Computed values

Na2Cu3O4 (sodium copper oxide) [C2/m] by HSE06 → calculated smallest direct band-gap energy Eg,dir 2.73 eV, theoretical density 4.99 g/cc, energy relative to competing phases 26 meV atom⁻¹
CrLi8MnO8P4 [P-4] by HSE06 → calculated smallest direct band-gap energy Eg,dir 1.45 eV, theoretical density 2.65 g/cc, energy relative to competing phases 53 meV atom⁻¹
VSe (vanadium selenide) [P6_3/mmc] by HSE06+D3 → calculated smallest direct band-gap energy Eg,dir 2.87 eV, theoretical density 6.15 g/cc, energy relative to competing phases -204 meV atom⁻¹
NiFeVO5 (nickel iron vanadium oxide) [C2/c] by r²SCAN+U → calculated smallest direct band-gap energy Eg,dir 2.07 eV
Ba2ZnP2 (barium zinc phosphide) [Ibam] by HSE06 → calculated smallest direct band-gap energy Eg,dir 1.43 eV, calculated E_gap with SO coupling 1.26 eV
BaRhI6 (barium rhodium iodide) [P-1], no spin by r2SCAN → calculated smallest direct band-gap energy Eg,dir 1.23 eV
BiS3Sb [Pnma] by HSE06+D3 → calculated smallest direct band-gap energy Eg,dir 1.62 eV, theoretical density 6.09 g/cc, energy relative to competing phases 2 meV atom⁻¹
BiFeO3 (bismuth iron oxide) [P2_1] by HSE06 → calculated smallest direct band-gap energy Eg,dir 3.75 eV, theoretical density 7.59 g/cc [observed: BiFeO3 (perovskite, R3c): density = 8.331 g/cm³ (from unit-cell volume)]
AlCNa3O7Si [P2_1/m] by HSE06 → calculated smallest direct band-gap energy Eg,dir 6.08 eV, theoretical density 2.85 g/cc, energy relative to competing phases 34 meV atom⁻¹
YSn2TaN4 (yttrium tin tantalum nitride) [C2/c] by r²SCAN+rVV10 → calculated smallest direct band-gap energy Eg,dir 1.61 eV
Sr7Ti2Ta4O21 (strontium titanium tantalum oxide) [R32], no spin by r2SCAN → calculated smallest direct band-gap energy Eg,dir 2.86 eV
B11PSi2 [Cm] by HSE06 → calculated smallest direct band-gap energy Eg,dir 3.00 eV
CrNbO5 [P21/c] by r²SCAN+U+rVV10 → calculated smallest direct band-gap energy Eg,dir 1.96 eV
NaCuF3 (sodium copper fluoride) [P-1] by HSE06 → calculated smallest direct band-gap energy Eg,dir 4.65 eV
Ca2RhGeO6 [P21/c] by r2SCAN → calculated smallest direct band-gap energy Eg,dir 0.16 eV
Tl4SiO4 [I-4] by HSE06 → calculated smallest direct band-gap energy Eg,dir 3.04 eV, calculated E_gap with SO coupling 2.88 eV
Ca5GeP2 [Pbcm] by r2SCAN → calculated smallest direct band-gap energy Eg,dir 1.06 eV
GeS3Sc [R-3] by HSE06 → calculated smallest direct band-gap energy Eg,dir 2.11 eV
Pd2TiO6 (palladium titanium oxide) [P2/m] by r²SCANh → calculated smallest direct band-gap energy Eg,dir 1.07 eV, calculated E_gap with SO coupling 0.98 eV, theoretical density 6.37 g/cc, energy relative to competing phases 38 meV atom⁻¹
CsNdHgTe3 (cesium neodymium mercury telluride) [Cmcm] by HSE06 (remark: 4f levels left out) → calculated smallest direct band-gap energy Eg,dir 1.70 eV, calculated E_gap with SO coupling 1.48 eV
Zn3SnSe5 [P21] by r²SCAN+rVV10 → calculated smallest direct band-gap energy Eg,dir 1.45 eV
InOsO4 (indium osmium oxide) [P2/c] by HSE06 → calculated smallest direct band-gap energy Eg,dir 2.22 eV
Mn2HfSe4 (manganese hafnium selenide) [P-3m1] by r²SCAN+rVV10 → calculated smallest direct band-gap energy Eg,dir 1.00 eV
BaLaNbO5 (barium lanthanum niobium oxide) [P2_1/c] by r²SCAN+rVV10 → calculated smallest direct band-gap energy Eg,dir 2.94 eV